Computed values

Within optB88-vdW, Hf3NbN4 (Cmmm) is found to have a density of states within about 0.2 eV of the Fermi energy of 0.361 states/eV per atom.
cupric oxide (P4_2/mmc) (+1.5% biaxial strain in the (100) plane) was studied in TPSS, where its density of states within about 0.2 eV of the Fermi energy equals 0.550 states/eV per atom and its mean carrier speed at the Fermi energy equals 3.025 10⁵ m/s.
hcp Pd (P63/mmc) was studied in PBEsol (remark: doubtful: the average over energy may be far from the value at the Fermi level itself, and can even change the other way), where its density of states within about 0.2 eV of the Fermi energy equals 2.414 states/eV per atom.
SiSn (P-3m1) was studied in PBEsol (remark: doubtful), where its density of states within about 0.2 eV of the Fermi energy equals 0.281 states/eV per atom.
HfZrWMo3 (R3m) (-3% biaxial strain in the (0001) plane) was studied in PBE, where its density of states within about 0.2 eV of the Fermi energy equals 0.491 states/eV per atom.
double perovskite La2CrFeO6 (R-3) (-3% uniaxial strain along [0001], other dimensions held) was studied in AM05 (remark: not the ground state), where its density of states within about 0.2 eV of the Fermi energy equals 0.571 states/eV per atom, its near-EF spin polarization equals 18.95 % and its largest local spin magnetic moment μ_spin equals 3.778 μB.
Within vdW-DF-C09, TiTaSnS6 (P3m1) (at 4 GPa) is found to have a density of states within about 0.2 eV of the Fermi energy of 0.270 states/eV per atom.
Within PW91, TiTaNb2N4 (P4/mmm) (at 4.5 GPa) is found to have a density of states within about 0.2 eV of the Fermi energy of 0.443 states/eV per atom.
Within optB88-vdW, γ-nickel is found to have a density of states within about 0.2 eV of the Fermi energy of 1.690 states/eV per atom, a mean carrier speed at the Fermi energy of 2.729 10⁵ m/s, a near-EF spin polarization of -79.75 %, a modulus of rigidity (Hill average) of 89.41 GPa, a Hill-averaged Young's modulus of 233.3 GPa and a C11 of 274.2 GPa. When it is measured, the shear modulus is 76 GPa (electroformed), the Young's modulus is 200 GPa (fcc, 298 K) and the C11 is 261 GPa.
Within PBEsol, bct Sn (I4/mmm) is found to have a density of states within about 0.2 eV of the Fermi energy of 0.530 states/eV per atom and a mean carrier speed at the Fermi energy of 15.51 10⁵ m/s.
Mn3FeSb4 (P2/m) was studied in MS2, where its density of states within about 0.2 eV of the Fermi energy equals 0.448 states/eV per atom, its near-EF spin polarization equals 14.98 % and its largest local spin magnetic moment μ_spin equals 3.495 μB.
Within r2SCAN, GeSi3C6 (R3m) is found to have a density of states within about 0.2 eV of the Fermi energy of 0.157 states/eV per atom.